DFT results

Within GAM, SeO2 (Pmc21) (-2% biaxial strain in the (010) plane) is found to have an electron effective mass m* of 1.94 m₀.
Within PET-OMat-S (machine-learned potential), cubic TiV4Nb (No. 216) (remark: without LO-TO splitting) is found to have a highest Γ-point phonon frequency of 321 cm⁻¹.
Within r²SCAN, orthorhombic TiPt3Al5 (No. 44) (uniaxial ε_[100] = +3%, ε⊥ = 0) (remark: doubtful) is found to have a total energy per atom referenced to zero strain of 10.31 meV/atom.
Within PET-MAD-S 1.6 (machine-learned potential), tetragonal FrRb2SbTe4 (No. 121) is found to have a softest optical mode frequency at q = 0 (negative if unstable) of 20.58 cm⁻¹.
Within PET-OMat-S (machine-learned potential), PtPd3Fe4 (I4/mmm) is found to have a Hill shear modulus of 121.4 GPa, a polycrystalline Young's modulus (Hill) of 256.8 GPa, a C11 of 210.3 GPa, a C12 of 62.01 GPa, a C13 of 39.59 GPa and a C33 of 175.9 GPa.
HfSSe (P2) was studied in HSE06+D3(BJ), where its theoretical band gap equals 2.1 eV.
Pt2Ge2TeSe (P21) was studied in GGA-PBEsol, where its E_form equals -0.5 eV/atom.
CClP (I4mm) (at 1.5 GPa) was studied in rVV10, where its electron effective mass m* equals 0.83 m₀.
LuCuO2 (R-3m) was studied in r²SCAN, where its mass per unit volume equals 7.762 g/cm³, its mean distance to the closest neighbouring atom equals 1.919 Å, its lattice constant a equals 3.427 Å, its length of lattice vector c equals 17.07 Å and its mean distance d_avg of the 6 nearest atoms from the Lu site equals 2.231 Å.
orthorhombic ordered Sn0.75Si0.25 (No. 44) (at 1 GPa) was studied in LDA, where its cell volume per atom equals 30 Å3/atom.
trigonal CoRu (No. 164) (at the lattice parameters of CoFe) was studied in GGA-PBEsol, where its mean distance to the closest neighbouring atom equals 2.301 Å and its mean distance d_avg of the 8 nearest atoms from the Ru site equals 2.460 Å.
CaZn2O3 (Immm) was studied in GGA-PBEsol, where its polycrystalline transverse sound velocity equals 3.146 km/s and its Debye temperature from elastic constants equals 466.5 K.